zinc-blende carborundum, Ni substituting for C (Ni_C), +2 charge state, Ni relaxes to an interstitial-like position next to the vacated site | HSE06 (partly with r²SCAN force constants) + T-matrix (remark: not checked against measurements; the defect's scattering is probably a little low; a charged defect's resonance can depend on the cell's size; from a small supercell, whose images affect the defect strongly) | lowest resonant phonon-scattering frequency (sharp or broad, from the scattering phase shifts) 3.8 THz
rearranged form of amorphous Al2O3 with F, one impact of a neutral 50 eV Ar atom, incident along the normal, aimed at a point 0.1 Å from the highest atom, which is F, on a line that passes 0.07 Å from F 1.3 Å above the top and 0.98 Å from Al at the top, slab at 0 K, at the moment of the greatest force on the projectile | r²SCAN+rVV10 on r²SCAN geometries (remark: not checked against measurements; one trajectory, not a mean; a learned potential made the glass) | potential energy (relative to the slab at rest and the projectile far away) 19.31 eV
bare Ge(100), with buckled dimers (p(2×2)), C atom (in C8H13Pt; bonded to 3 C and Pt) of reacted Pt(MeCp)Me3 (split into C8H13Pt (on Ge) and CH3 (on Ge)), coverage 0.78 per nm² | HSE06 ΔSCF on r²SCAN+rVV10 geometries (remark: its lab check passed, but had no case like this; other products may be lower) | core-level C 1s binding energy (from the vacuum level of the adsorbate-free surface, calibrated to one measured line) 289.89 eV
vacant Ga site near the interface of pseudomorphic Al₀.₅Ga₀.₅N on GaN(0001), 1.6 Å into the GaN from interface 2, the N face, (000-1), of GaN against Al0.5Ga0.5N, at a site bonded to 4 N, Fermi level at the VBM of GaN, against α-Ga | HSE06 hybrid DFT (remark: one site in one model; a hybrid's energy for a metal is a doubtful reference; not checked against measurements) | formation energy (charge 0) 7.90 eV | formation energy (charge -1) 9.24 eV | formation energy (charge -2) 11.01 eV | formation energy (charge -3) 13.24 eV